crystal & symmetry & theory & remark & activation energy for N$_{2}$* dissociation (ML potential energies and geometries) [eV] & energy of the N$_{2}$ dissociation transition state, optimised and evaluated with a machine-learned interatomic potential [eV] \\
\hline
rhombohedral GaCo$_{4}$Mn$_{2}$Ge (11$\bar{2}$0) surface & R$\bar{3}$m, rhombohedral & PET-MAD, on structures that it relaxed and DFT didn't & on (11−20), next to Co and Mn & 0.61 & -0.69 \\